Computed values

At the DFT-r2SCAN level, Fe on Ga's site next to interstitial Li in beta-Ga2O3 (C2/m) (in its lowest form at each charge) (remark: the supercell may bias an open shell's anisotropy; not checked against measurements) shows a strain derivative of the defect formation energy, dE_f/dε, for biaxial tension in the (001) plane, q = +1, E_F at the VBM of -180 meV/% and a dE_f/dε (uniaxial stress ∥ [100], tensile ε > 0, q = +1, E_F = E_VBM) of -101 meV/%.
At the DFT-r2SCAN level, interstitial Ir in corundum (aluminum(III) oxide) (ground-state configuration in each charge state) (remark: the supercell may bias an open shell's anisotropy; not checked against measurements) shows a strain derivative of the defect formation energy, dE_f/dε, for biaxial tension in the (001) plane, q = +2, E_F at the VBM of -243 meV/%, a strain derivative of the defect formation energy for uniaxial stress along [100] (tensile strain positive), charge state +2, E_F at the VBM, minimum over defect orientations of -113 meV/% and a maximum strain derivative of the defect formation energy over orientations, uniaxial tension along [100], charge state +2, Fermi level at the VBM of -67 meV/%.
According to DFT-HSE06, the complex formed by a Hf vacancy defect and a S substitutional on O in m-hafnium(IV) oxide (ground-state configuration in each charge state) (remark: not checked against measurements) has a strain derivative of the defect formation energy, dE_f/dε, for biaxial tension in the (001) plane, q = -4, E_F at the VBM of -350 meV/% and a dE_f/dε (uniaxial stress ∥ [100], tensile ε > 0, q = -4, E_F = E_VBM) of -170 meV/%.
At the DFT-HSE06 level, the complex formed by a Sn substitutional on Si and a B substitutional on Si in low quartz (silicon(IV) oxide) (ground-state configuration in each charge state) (remark: the supercell may bias an open shell's anisotropy; not checked against measurements) shows a strain derivative of the formation energy in charge state 0 under tensile biaxial strain in the (001) plane of 27 meV/%, a strain derivative of the defect formation energy for uniaxial stress along [100] (tensile strain positive), charge state 0, minimum over defect orientations of -16 meV/% and a dE_f/dε for uniaxial stress ∥ [100] (ε > 0 in tension, q = 0, max. over orientations) of 48 meV/%.
At the DFT-HSE06 level, a Hg substitutional on Sn in rutile tin(IV) oxide (No. 136) (ground-state configuration in each charge state) (remark: the supercell may bias an open shell's anisotropy; not checked against measurements) shows a strain derivative of the formation energy in charge state 0 under tensile biaxial strain in the (001) plane of -44 meV/% and a dE_f/dε (uniaxial stress ∥ [100], tensile ε > 0, q = 0) of -9 meV/%.